AgPbBiF<sub>8</sub> (I-4), start: HSE06 by G0W0@HSE06 (with r2SCAN's spin-orbit coupling added) -> least direct gap by G0W0 from HSE06 with spin-orbit coupling 3.57 eV, excess of the least direct gap over the band gap by G0W0 from HSE06 with spin-orbit coupling 0.05 eV
NaSn<sub>2</sub>Br<sub>5</sub> (P2<sub>1</sub>/m) by r2SCAN+rVV10 -> calculated Kane energy of the transition across the least direct gap 0.00 eV
cubic Cs2MgGeCl6 (No. 225) by r2SCAN+rVV10 -> density 3.49 g/cm³, cohesive energy 3.48 eV/atom
YMgPd2As2 (P63/mmc) by DFT (r2SCAN) -> magnetic moment 0.00 μB/atom